crystal & symmetry & case & theory & remark & result \\
\hline
YNiBC & P4/nmm & - & r2SCAN & - & intraband plasma frequency Ω$_{p}$ 3.4 eV; r.m.s. band velocity at the Fermi level 0.58 ×10⁶ m/s; sum of the spin-up and spin-down DOS at the Fermi energy 0.16 per eV per atom; dimensionless electron–phonon coupling (EPC) strength λ 0.19; electron–phonon transport coupling constant λ$_{tr}$ 0.22; λ$_{tr}$-weighted median phonon energy 48 meV \\
cubic MgO$_{2}$ & - & p-type transport & HSE06 + spin-orbit coupling & - & (S²σ/τ)_max at T = 300 K 24 ×10¹⁰ W/(m K² s); (S²σ/τ)_max at T = 600 K 45 ×10¹⁰ W/(m K² s); (S²σ/τ)_max at T = 900 K 56 ×10¹⁰ W/(m K² s) \\
Ba$_{2}$PtTiO$_{6}$ & Fm-3m & - & r2SCAN & - & one-dimensional rms displacement of Ba atoms at 298 K 0.069 angstrom; one-dimensional rms displacement of Pt atoms at 298 K 0.046 angstrom; one-dimensional rms displacement of Ti atoms at 298 K 0.063 angstrom; one-dimensional rms displacement of O atoms at 298 K 0.077 angstrom \\
BaAl$_{2}$O(BO$_{3}$)$_{2}$ & R32 & - & r2SCAN & - & max. EO coefficient r$_{ij}$ 1.34 pm/V; maximum n³r 5.15 pm/V; highest n³r normalized by the relative permittivity in the field direction 0.83 pm/V \\
Sr$_{4}$SnS$_{5}$ & I4 & - & r2SCAN+rVV10 & - & average frequency weighted by the Sr partial VDOS 121 cm^-1; average frequency weighted by the Sn partial VDOS 83 cm^-1; average frequency weighted by the S partial VDOS 196 cm^-1 \\
orthorhombic Ti$_{3}$Sn & - & - & r2SCAN & - & compressive thermal stress along a per unit temperature rise in a fixed cell at 300 K 4.3 MPa/K; compressive thermal stress along b per unit temperature rise in a fixed cell at 300 K 2.2 MPa/K; thermal pressure coefficient along the c axis at 300 K 3.4 MPa/K \\
hematite (Fe$_{2}$O$_{3}$) & - & temp. 600 K & r2SCAN+U & - & third-order anharmonic force in classically sampled thermal configurations as a percent of the harmonic force 21; percent of heat-carrying phonon scattering due to four-phonon processes 10; percentage contribution of tunneling to thermal conductivity 11 \\
AgNiPd$_{2}$O$_{6}$ & C2/m & - & r2SCAN+U & - & avg. on-site spring constant k of Ag 59 N/m; avg. on-site spring constant k of Ni 360 N/m; avg. on-site spring constant k of Pd 591 N/m; avg. on-site spring constant k of O 211 N/m \\
Fe$_{6}$Ge$_{2}$Si & P-62m & - & r2SCAN & - & one-dimensional rms displacement of Fe atoms at 298 K 0.078 angstrom; one-dimensional rms displacement of Ge atoms at 298 K 0.075 angstrom; one-dimensional rms displacement of Si atoms at 298 K 0.073 angstrom \\
chalcopyrite ZnGeN$_{2}$ & - & p-type transport & HSE06 + spin-orbit coupling & - & Seebeck coefficient S at T = 900 K and doping concentration 1e+18 cm⁻³ 773 μV/K; Seebeck coefficient S at T = 900 K and doping concentration 1e+19 cm⁻³ 575 μV/K; Seebeck coefficient S at T = 900 K and doping concentration 1e+20 cm⁻³ 380 μV/K; Seebeck coefficient S at T = 900 K and doping concentration 1e+21 cm⁻³ 201 μV/K \\
SrCaHf$_{2}$O$_{6}$ & Pmc2$_{1}$ & - & r2SCAN & signs depend on the cell's orientation & e$_{15}$ component of the piezoelectric stress tensor -0.18 C m⁻²; e$_{24}$ component of the piezoelectric stress tensor -0.26 C m⁻²; e$_{31}$ component of the piezoelectric stress tensor -0.25 C m⁻²; e$_{32}$ component of the piezoelectric stress tensor 0.09 C m⁻²; e$_{33}$ component of the piezoelectric stress tensor 0.10 C m⁻² \\
YbTaO4 & P2/c & - & r2SCAN & - & computed minimum direct band gap 0.97 eV; bandgap calculated with spin–orbit coupling (SOC) 0.78 eV \\